At the PBEsol level, Ba2Zn (space group I4/mcm) shows a volume of 40.2 Å^3/atom.
At the PBEsol level, BiNa2O4Y (space group P2/m) shows a conduction-band effective mass of 0.45 m_e.
According to AFQMC, BLiMgN2 (space group I-4m2) has a cohesive energy (E_coh) of 4.846 eV atom⁻¹.
At the r2SCAN level, BrClHNa (space group Cm) shows a cell length a of 7.596 Å, a lattice parameter b of 4.391 Å, a unit-cell parameter c of 6.671 Å, a mass per unit volume of 2.251 g/cm³, an average nearest-neighbor distance ⟨dNN⟩ of 1.904 Å and a lattice angle β of the conventional cell of 112.5 °.
At the PBEsol level, Al3NiPtRh (space group P3m1) ((0001) in-plane biaxial strain of -3%) shows a volume of 12.7 Å^3/atom.
At the PBEsol+D3(BJ) level, Si5C3 (space group Amm2) (at 4 GPa) shows a D(E) averaged from about 0.2 eV below to about 0.2 eV above EF of 0.283 states/eV per atom.
At the PBEsol level, CaY2SnO6 (space group R3) shows a volume of 13.7 Å^3/atom.
According to PBEsol, GaPPt5 (space group P4/mmm) has a volume of 14.9 Å^3/atom.
At the r2SCAN level, BCs3S3 (space group P63/m) shows a formation enthalpy of -1.24 eV atom⁻¹.
According to MACE-MPA-0 (machine-learned potential), HgMg3O4 (space group P-4m2) has an elastic stiffness c44 of 51.56 GPa, a Poisson's ratio (Voigt–Reuss–Hill average) of 0.345, a vL (polycrystal) of 5.325 km s⁻¹, a shear sound speed (polycrystalline) of 2.592 km s⁻¹ and an elastic Debye temperature θD of 363.9 K.
According to optB88-vdW, Ga3AlP2As2 (space group P3m1) (+2.4% uniaxial strain along [1-100]) has a calculated energy band gap of 0.68 eV.
At the CAM-B3LYP level, Hf4S6Se4Ti (space group P3m1) shows a calculated energy band gap of 3.44 eV.
At the r2SCAN+rVV10 level, Sr2Mn2OTe2F2 (space group I4/mmm) shows a largest on-site spin moment of 4.130 Bohr magnetons.
According to Stillinger-Weber (force field), Cd5S4Se (space group Cm) has a softest optical mode frequency at q = 0 (negative if unstable) of 88.28 cm-1.
According to r2SCAN, HfTiMoCu (space group P4mm) (on the lattice of HfTiMoPd) has a softest optical mode frequency at q = 0 (negative if unstable) of 97.47 cm-1.
According to HSE06, Al2AsSb (space group P4/mmm) ([110] axis strained uniaxially by +2.4%) (remark: without LO-TO splitting) has a highest Γ-point phonon frequency of 271 cm-1.
According to PET-OMat-S (machine-learned potential), BaN2Zr (space group I-42d) (remark: without LO-TO splitting) has a highest Γ-point phonon frequency of 762 cm-1.
At the HSE06 level, Ba4C2CuLiO10 (space group I-42m) ([100] axis strained uniaxially by -0.75%) shows a softest optical mode frequency at q = 0 (negative if unstable) of 47.86 cm-1.
At the LDA level, MoNi2 (space group P6/mmm) shows a volume of 11.6 Å^3/atom.
According to optB88-vdW, In2S3Sb2Se3 (space group R3m) ((0001)-plane biaxial strain: +2%, cell clamped out of plane) has a calculated direct band gap of 1.096 eV.
According to PET-OMat-S (machine-learned potential), Cd4Se3Te (space group Pm-3m) has a volume of 25.1 Å^3/atom.
At the PBEsol level, ScMoN3 (space group Ama2) shows a volume of 12.8 Å^3/atom.
When AlTa2 (P42/mnm) is measured, the formation enthalpy is -34.2 kJ/mol (298 K, Knudsen effusion mass spectrometry). At the RPA@r2SCAN level, AlTa2 (space group P63/mmc) (remark: doubtful: it includes the strain energy of another functional's geometry) shows a formation enthalpy of -0.12 eV atom⁻¹.
At the PET-OMat-S (machine-learned potential) level, AuGeSb (space group P3m1) (remark: doubtful: it relaxed to a cell whose proportions differ from the given one's by over 8%) shows a modulus of rigidity (Hill average) of 10.83 GPa, a VRH-averaged elastic modulus E of 29.19 GPa, an elastic stiffness c11 of 44.74 GPa, an elastic stiffness c12 of 14.77 GPa, an elastic stiffness c13 of 36.40 GPa and an elastic stiffness c33 of 63.78 GPa.
At the PBEsol level, Ti6PdIn (space group Pm-3) shows an incompressibility of 132 GPa.
At the r2SCAN+D3(BJ) level, 2H-stannic sulfide (space group P-3m1) (pressurized to 4.5 GPa) shows a volume strain εV of -9.868 %.
At the MACE-MPA-0 (machine-learned potential) level, NaPbSb (space group F-43m) shows a volume of 34.6 Å^3/atom.
At the PBEsol level, GeMoTi (space group Pmmn) (remark: without LO-TO splitting) shows a highest Γ-point phonon frequency of 295 cm-1.
According to optB88-vdW, AgCu (space group Pm-3m) has an incompressibility of 116 GPa.
At the PBEsol level, SnSi3 (space group P-3m1) (+4.5% uniaxial strain along [0001]) shows a volume of 24.0 Å^3/atom.
According to B3LYP, HInS (space group P-1) has a calculated energy band gap of 2.54 eV.
According to PBEsol, Al2CoTi (space group P4/mmm) has a D(E) averaged from about 0.2 eV below to about 0.2 eV above EF of 0.757 states/eV per atom, a ⟨vF⟩ of 3.117 10⁵ m/s, a modulus of rigidity (Hill average) of 90.49 GPa, a VRH-averaged elastic modulus E of 225.1 GPa, an elastic stiffness c11 of 255.3 GPa and an elastic stiffness c12 of 79.77 GPa.